DFT results

A neutral vacant palladium site (site 1 of 3) in Zr$_3$Pd$_5$ (space group P4/mmm, no. 123) (32-atom host supercell) was studied in r²SCAN, where its density of states within about 0.4 eV of the Fermi level equals 0.560 states/eV per atom.
Within HSE, a magnesium substitutional on niobium (7-fold site) in Nb$_5$Te$_4$ (space group I4/m, no. 87) (sublattice concentration 1/15) is found to have a density of states within about 0.4 eV of the Fermi level of 0.224 states/eV per atom.
Ni substituting for Ti (14-fold site) in Ti (space group P6/mmm) (1 in 36) was studied in SG4, where its density of states within about 0.4 eV of the Fermi level equals 1.216 states/eV per atom.
Within GGA-PBEsol, a gallium substitutional on zinc (site 1 of 4) in IrCoZn$_6$ (space group Pmm2, no. 25) (sublattice concentration 1/24) is found to have a density of states within about 0.4 eV of the Fermi level of 0.434 states/eV per atom.
Within optB88-vdW, Au substituting for Rh in TiRh3 (space group P63/mmc) (1 in 18) is found to have a density of states within about 0.4 eV of the Fermi level of 0.863 states/eV per atom.
A ruthenium substitutional on iron (site 8 of 8) in Fe$_8$Co$_5$Ni$_3$ (space group P4mm, no. 99) (12.5% Ru-doped) was studied in GGA-PBEsol, where its density of states within about 0.4 eV of the Fermi level equals 1.143 states/eV per atom, its spin polarisation near the Fermi level equals -53.95 %, its net spin moment of the cell equals 28.83 μB and its largest spin moment on one atom equals 2.750 μB.
HfTiSb (space group P4/nmm) was studied in LAK, where its density of states within about 0.4 eV of the Fermi level equals 0.574 states/eV per atom.
A neutral rhodium antisite on the antimony site in Zr$_6$RhSb$_2$ (space group P31m, no. 157) (27-atom host supercell) was studied in HSE, where its density of states within about 0.4 eV of the Fermi level equals 0.624 states/eV per atom.
Within HSE, TaWMoSi$_6$ (space group I4mm, no. 107) is found to have a density of states within about 0.4 eV of the Fermi level of 0.162 states/eV per atom.
Within MS1, a neutral vacant tungsten site in ordered TaW$_{0.5}$Mo$_{0.5}$ (space group F$\bar{4}$3m, no. 216) (32-atom host supercell) is found to have a density of states within about 0.4 eV of the Fermi level of 0.776 states/eV per atom.
Within DFT-LDA, Ta$_5$Si$_3$ (space group Fmmm, no. 69) is found to have a density of states within about 0.4 eV of the Fermi level of 0.364 states/eV per atom.
Within HSE03, AlSnS$_2$ (space group R$\bar{3}$m, no. 166) is found to have a density of states within about 0.4 eV of the Fermi level of 0.153 states/eV per atom.
TaTi$_{19}$Rh$_{12}$ (space group I4/mmm, no. 139) was studied in TM, where its density of states within about 0.4 eV of the Fermi level equals 0.850 states/eV per atom.
Within r2SCAN+rVV10, a gold substitutional on cobalt in CoPd$_3$Si$_4$ (space group Pm, no. 6) (sublattice concentration 1/4) is found to have a density of states within about 0.4 eV of the Fermi level of 0.265 states/eV per atom.
Sc$_6$Sb$_2$P (space group P$\bar{6}$2m, no. 189) was studied in GGA-PBEsol, where its density of states within about 0.4 eV of the Fermi level equals 1.211 states/eV per atom, its shear modulus (Hill average) equals 56.29 GPa, its Young's modulus (Hill average) equals 139.4 GPa, its elastic constant C11 equals 162.4 GPa, its elastic constant C12 equals 54.09 GPa and its elastic constant C13 equals 55.79 GPa.
Within HSE, a neutral vacant iridium site (site 1 of 4) in W$_2$Ir$_9$Pt (space group P4/mmm, no. 123) (48-atom host supercell) is found to have a density of states within about 0.4 eV of the Fermi level of 0.464 states/eV per atom.